compound	system	theory	remark	transition level above valence band of GaAs (0/-2) [eV]
interstitial O near the Al₂O₃/Ga-terminated GaAs(001) interface	0.7 Å into the GaAs from interface 2, the lower cation-terminated (001) face of GaAs against Al2O3, bonded to 4 Al at charge 0, bonded to 2 Al at charge -2	HISS	one site in one model; the defect moves or rebonds away from this site; its depth differs with its charge; the same calculation in HSE06 missed its lab check	1.00